First-principles data

formula & system & method & remark & piezoelectrically stiffened longitudinal sound velocity along the c axis [km s⁻¹] \\
\hline
wurtzite Al$_{0.75}$Sc$_{0.25}$N with substitutional Mg on 6.25% of cations, charge-compensated by N vacancies on 2.08% of the N sublattice & stress-free, one quasi-random Al33Sc12Mg3N47 cell & PBEsol & - & 8.71 \\
wurtzite GaN alloyed with Sc at 8.33% of the cation sites & (0001) film at 0% biaxial strain, one quasi-random Ga44Sc4N48 cell & r2SCAN & not checked against measurements & 7.84 \\
wurtzite GaN with 8.33% Zn and 8.33% Hf on the cation sublattice & (0001) film at 0% biaxial strain, one quasi-random Ga40Zn4Hf4N48 cell & r2SCAN & not checked against measurements & 7.25 \\
wurtzite Al0.75Sc0.25N with Hf on 8.33% of the cation sites and C on 8.33% of the anion sites & stress-free, one quasi-random Al32Sc12Hf4C4N44 cell & PBEsol & - & 7.83 \\
wurtzite ZnO with 25% Na and 25% Ga on the cation sublattice & stress-free, one quasi-random Zn24Na12Ga12O48 cell & r2SCAN+rVV10 & not checked against measurements; the gap is narrow, which makes responses unsure & 5.96 \\
wurtzite Zn$_{0.67}$Mg$_{0.33}$O alloyed with Ca at 4.17% of the cation sites & stress-free, one quasi-random Zn30Mg16Ca2O48 cell & r2SCAN+rVV10 & not checked against measurements & 6.72 \\
Hf-doped wurtzite Al$_{0.75}$Sc$_{0.25}$N with Hf on 6.25% of cation sites and charge-compensating vacancies on 2.08% of cation sites & stress-free, one quasi-random Al32Sc12Hf3N48 cell & PBEsol & - & 7.99 \\
wurtzite Al$_{0.67}$Sc$_{0.33}$N with 8.33% Mg and 8.33% Hf on the cation sublattice & stress-free, one quasi-random Al24Sc16Hf4Mg4N48 cell & r2SCAN & - & 7.41 \\
wurtzite Al$_{0.83}$Sc$_{0.17}$N alloyed with La at 16.7% of the cation sites & stress-free, one quasi-random Al32Sc8La8N48 cell & PBEsol & - & 7.59 \\
wurtzite ZnO alloyed with Be at 8.33% of the cation sites & (0001) film at -3% biaxial strain, one quasi-random Zn44Be4O48 cell & r2SCAN+rVV10 & not checked against measurements & 7.25 \\
Sn-doped wurtzite Zn$_{0.67}$Mg$_{0.33}$O with Sn on 4.17% of cation sites and charge-compensating vacancies on 4.17% of cation sites & stress-free, one quasi-random Zn28Mg16Sn2O48 cell & r2SCAN+rVV10 & not checked against measurements & 5.79 \\
wurtzite GaN with substitutional Zn on 6.25% of cations, charge-compensated by N vacancies on 2.08% of the N sublattice & stress-free, one quasi-random Ga45Zn3N47 cell & LDA & not checked against measurements & 7.89 \\
wurtzite GaN with substitutional Mg on 12.5% of cations, charge-compensated by N vacancies on 4.17% of the N sublattice & stress-free, one quasi-random Ga42Mg6N46 cell & r2SCAN+rVV10 & not checked against measurements & 7.73 \\
wurtzite AlN alloyed with Y at 8.33% of the cation sites & (0001) film at -3% biaxial strain, one quasi-random Al44Y4N48 cell & LDA & not checked against measurements & 10.46 \\
wurtzite AlN alloyed with B at 16.7% of the cation sites & (0001) film at -1% biaxial strain, one quasi-random Al40B8N48 cell & LDA & not checked against measurements & 11.29 \\
wurtzite AlN with 25% Be and 25% Sn on the cation sublattice & stress-free, one quasi-random Al24Be12Sn12N48 cell & r2SCAN+rVV10 & - & 8.67 \\
wurtzite GaN with 16.7% Zn and 16.7% Hf on the cation sublattice & (0001) film at -2% biaxial strain, one quasi-random Ga32Zn8Hf8N48 cell & r2SCAN+rVV10 & not checked against measurements & 6.81 \\
wurtzite GaN alloyed with Lu at 16.7% of the cation sites & (0001) film at +1% biaxial strain, one quasi-random Ga40Lu8N48 cell & PBEsol & not checked against measurements & 6.40 \\
wurtzite GaN with Ca on 25% of the cation sites and Ge on 25% of the cation sites & stress-free, one quasi-random Ga24Ca12Ge12N48 cell & PBEsol & not checked against measurements & 6.85 \\
wurtzite ZnO with Na on 4.17% of the cation sites and compensating vacancies on 2.08% of the O sites & stress-free, one quasi-random Zn46Na2O47 cell & LDA & not checked against measurements & 6.29 \\
wurtzite AlN with Gd on 16.7% of the cation sites & (0001) film at +3% biaxial strain, one quasi-random Al40Gd8N48 cell & r2SCAN+rVV10 & not checked against measurements & 8.23 \\
wurtzite Al0.75Sc0.25N with Zn on 2.08% of the cation sites and Zr on 2.08% of the cation sites & stress-free, one quasi-random Al34Sc12ZrZnN48 cell & r2SCAN & - & 9.14 \\
wurtzite GaN with Ca on 4.17% of the cation sites and Si on 4.17% of the cation sites & stress-free, one quasi-random Ga44Ca2Si2N48 cell & HSE06 & not checked against measurements & 8.09 \\
wurtzite GaN with 16.7% Be and 16.7% Ti on the cation sublattice & stress-free, one quasi-random Ga32Be8Ti8N48 cell & HSE06 & not checked against measurements & 7.82 \\
wurtzite AlN with 16.7% Be and 16.7% Zr on the cation sublattice & stress-free, one quasi-random Al32Be8Zr8N48 cell & r2SCAN+rVV10 & - & 9.07 \\
boron-doped wurtzite AlN (8.33% of cation sites) with dopants only in alternate basal planes & stress-free, Al44B4N48 cell & HSE06 & - & 11.32 \\
wurtzite Al$_{0.75}$Sc$_{0.25}$N with substitutional Be on 18.8% of cations, charge-compensated by N vacancies on 6.25% of the N sublattice & stress-free, one quasi-random Al27Sc12Be9N45 cell & r2SCAN & - & 8.59 \\
wurtzite AlN alloyed with Y at 16.7% of cation sites, with Y filling contiguous (0001) planes in turn & stress-free, Al40Y8N48 cell & r2SCAN & - & 9.42 \\
Hf-doped wurtzite GaN with Hf on 12.5% of cation sites and charge-compensating vacancies on 4.17% of cation sites & stress-free, one quasi-random Ga40Hf6N48 cell & r2SCAN & not checked against measurements & 6.77 \\
wurtzite AlN with 16.7% Mg and 16.7% Ti on the cation sublattice & (0001) film at +1% biaxial strain, one quasi-random Al32Mg8Ti8N48 cell & LDA & not checked against measurements & 8.80 \\
wurtzite GaN with Sc on 12.5% of the cation sites & stress-free, one quasi-random Ga42Sc6N48 cell & LDA & not checked against measurements & 7.67 \\
wurtzite GaN alloyed with B at 8.33% of the cation sites & (0001) film at +2% biaxial strain, one quasi-random Ga44B4N48 cell & r2SCAN+rVV10 & not checked against measurements & 8.13 \\